Within r2SCAN, an O atom (bonded to 1 In and 2 Ga; 2.80 Å from the defect) at interstitial H (charge +1; as a hydroxyl; nearest metals Ga at 2.5 Å, Ga at 2.5 Å, In at 2.6 Å, Ga at 2.7 Å and In at 3.1 Å) in amorphous indium gallium zinc oxide with an atomic ratio of In:Ga:Zn = 2:2:1 (remark: not checked against measurements; a learned potential made the glass; without the cell's charged background, about 0.2 eV higher per unit of positive charge; with the core hole its sign may differ) is found to have an initial-state ΔBE(O 1s) vs. the O mean in the defect-free film of 0.49 eV and an O 1s binding energy shift in the initial-state approximation, relative to the same atom without the defect of 0.28 eV.